DFT results

## Sr2PbO4-type Cd2SnO4
WC results
remark: doubtful: it includes the strain energy of another functional's geometry
formation energy from the elements: -1.4 eV/atom

## TaNbRu2 (P4/mmm)
r²SCAN results
density of states within about 0.4 eV of the Fermi energy: 1.002 states/eV per atom
mixing energy relative to TaRu and NbRu in the P4/mmm structure: 1.228 meV per atom

## titanium tantalum carbide (Ti3TaC) (C2/m), V_C (q = 0) center, 30 atoms per supercell, pure elements as reference
SevenNet-0 (machine-learned potential) results
formation energy E_f: 2.1 eV

## MgCd7Te8 (Fmm2), Sb substituting for Te (site 1 of 4), 1 in 24
PBEsol results
calculated widest gap in the density of states around EF: 0.729 eV
calculated energy of the lowest unoccupied state relative to the highest occupied state: 0.000 eV

## SrV2P4O14 (P-1), As_P center (site 1 of 2), 1 of 8 replaced
HISS results
remark: doubtful
calculated widest gap in the density of states around EF: 4.669 eV

## intermetallic Hf3Ru4Al (Pmmm)
r²SCAN results
density of states within about 0.4 eV of the Fermi energy: 0.330 states/eV per atom
Hill shear modulus: 104.7 GPa
modulus of elasticity (Hill average): 269.7 GPa
Poisson's ratio (Voigt–Reuss–Hill average): 0.288
polycrystalline longitudinal elastic wave velocity vl: 5.293 km s⁻¹
polycrystalline transverse sound velocity: 2.888 km s⁻¹

## intermetallic YAu2 (I4/mmm)
PBEsol results
density of states within about 0.4 eV of the Fermi energy: 0.360 states/eV per atom

## silver tin antimonide (Ag2SnSb) (P21/m)
LDA results
density of states within about 0.4 eV of the Fermi energy: 0.370 states/eV per atom